We ran HSE on MnTiO3-I and found that its formation energy is -2.76 eV/atom. Experimentally, it has a formation enthalpy of -1360.1 kJ/mol (pyrophanite, 298.15 K).

We ran r²SCAN on RbReCl6 (R-3, #148) (biaxial ε∥ = -1%, (10-10) plane) and found that its lattice constant c is 8.502 Å, its density is 3.751 g/cm³, its mean distance to the nearest neighbour is 2.461 Å, its shortest distance from Rb to its first shell of neighbours is 3.462 Å, its longest distance from Rb to its first shell of neighbours is 3.690 Å and its strain normal to the (10-10) plane is 0.989 %.

When V2MoO8 (Cmm2) is calculated with HSE (remark: doubtful: it relaxed to a cell whose proportions differ from the given one's by over 8%), the theoretical smallest direct gap is 3.094 eV.

When RbK2AgO2 (I4/mmm, #139) is calculated with r²SCAN, the mean electron effective mass is 0.88 m_e.

When In3ScO6 (R-3, #148) is calculated with LDA, the mean electron effective mass is 0.26 m_e.

When Mn2FeGa (P4/mmm, #123) is calculated with HSE (remark: doubtful: it relaxed to a cell whose proportions differ from the given one's by over 8%; without LO-TO splitting), the highest zone-center phonon frequency is 237 cm-1.

We ran GGA-PBEsol on In2Ga2AsSb3 (Pmm2, #25) (biaxial ε∥ = +2%, (100) plane) and found that its energy relative to the unstrained cell is 6.678 meV/atom and its mean in-plane stress, positive in tension is 1.842 GPa.

When Zn2Cd3S3Te2 (R3m, #160) is calculated with r²SCAN, the lowest optical phonon at the zone centre (negative if imaginary) is 25.81 cm⁻¹.

When ZrNbTiN3 (P6322, #182) is calculated with rSCAN, the volume is 11.1 Å³/atom.

We ran HSE on ZrCu2 (P21/m) (on the lattice of ZrGe2) and found that its density of states within about 0.2 eV of the Fermi level is 0.666 states/eV per atom.

We ran Stillinger-Weber (force field) on Cd2Zn3S2Te3 (R3m, #160) (biaxial ε∥ = +0.8%, (0001) plane) and found that its volume is 27.0 Å³/atom.

We ran SCAN on Be2Zn2TeSe3 (C2, #5) and found that its theoretical band gap is 2.46 eV.

When In3B2As5 (Imm2, #44) is calculated with r²SCAN (remark: doubtful: two programs disagree under PBEsol), the density is 5.677 g/cm³.

We ran HSE on LiYSSe (R3m, #160) and found that its theoretical smallest direct gap is 3.728 eV.

We ran vdW-DF-C09 on Ti6CSb2 (P-62m, #189) (remark: doubtful: it includes the strain energy of another functional's geometry) and found that its formation energy is -0.52 eV/atom.

We ran GGA-PBEsol on CuCNSe (R3m, #160) (same cell size and shape as CuCNS) and found that its lowest optical phonon at the zone centre (negative if imaginary) is 87.41 cm⁻¹, its mean electronic relative permittivity is 5.566, its long-wavelength refractive index (mean over directions) is 2.359 and its birefringence (extraordinary less ordinary index) is 0.521.

We ran GGA-PBEsol on LiTaIrAl (F-43m, #216) (under 12 GPa) and found that its volume is 13.4 Å³/atom.

We ran LDA on SnSi5C6 (P-4m2, #115) (remark: doubtful) and found that its hole mass (harmonic mean over directions) is 0.580 m_e.

We ran r²SCAN on NaAgTe (P4/nmm, #129) and found that its volume is 25.5 Å³/atom.

We ran HSE on VMo5Ge2 (P-4m2, #115) (remark: without LO-TO splitting) and found that its highest zone-center phonon frequency is 280 cm-1.

We ran r²SCAN on Ba3MgTe4 (Pm-3m, #221) and found that its density is 4.829 g/cm³, its mean distance to the nearest neighbour is 3.439 Å, its lattice constant a is 6.879 Å, its mean distance from Ba to its 6 nearest neighbours is 3.439 Å and its mean distance from Mg to its 6 nearest neighbours is 3.439 Å.

When CdAu2Sn (Pm, #6) (same cell size and shape as MgAu2Sn) is calculated with HSE12, the density of states within about 0.2 eV of the Fermi level is 0.257 states/eV per atom and the mean Fermi velocity is 10.84 10⁵ m/s.

When TiSi3O8 (P-4, #81) (same cell size and shape as GeSi3O8) is calculated with PBEsol+DMFT, the largest lasting moment of a d shell in the paramagnet is 0.000 μB and the largest instantaneous moment of a d shell is 1.203 μB.

When SrLaFe (Cmcm) is calculated with HSE (remark: doubtful: it relaxed to a cell whose proportions differ from the given one's by over 8%), the theoretical band gap is 0.00 eV.